Calculated properties

HISS predicts that MgPt₅Ga (P4/mmm) has a density of states within about 0.4 eV of the Fermi level of 0.519 states/eV per atom.
PET-MAD-S 1.6 (machine-learned potential) gives Pd₂CuIn (P3m1) a bulk modulus of 123 GPa.
LDA predicts that the (110) YInBi₂ surface (P4/mmm) (d_slab = 5.9 Å) (remark: doubtful: it includes the strain energy of another functional's geometry) has a surface energy of 0.59 J/m2.
MACE-MPA-0 (machine-learned potential) gives Ba3Ru2O7 (I4/mmm) a shear modulus (Hill average) of 46.89 GPa, a Young's modulus (Hill average) of 123.4 GPa, an elastic constant C11 of 157.3 GPa, an elastic constant C12 of 79.92 GPa, an elastic constant C13 of 87.07 GPa and an elastic constant C33 of 186.7 GPa.
MACE-MPA-0 (machine-learned potential) gives the (112̄0) TiV₂C₂ surface (R3̄m) (d_slab = 10.3 Å) a surface energy of 2.90 J/m2.
PET-OMat-S (machine-learned potential) predicts that Al on the Si site (AlSi) in SrCu₃Si₂ (P6₃/mmc) (1/12 substitution) has a substitution energy of 0.00 eV.
r²SCAN gives Zr₃O₂ (R3̄c) a lattice constant a of 5.604 Å, a lattice constant c of 15.86 Å, a density of 7.061 g/cm³, a mean distance to the nearest neighbour of 2.257 Å and a shortest distance between two atoms of 2.257 Å.
HSE gives a neutral Mg-on-Fe antisite defect (MgFe) in Mg₂Fe₃P (R3̄m) (cell size N_atoms = 24) (remark: not the ground state; doubtful: the cells may be in different spin or electronic states, so their differences needn't come from the stated change) a density of states within about 0.4 eV of the Fermi level of 0.318 states/eV per atom, a spin polarisation near the Fermi level of -18.58 % and a net spin moment of the cell of 27.18 μB.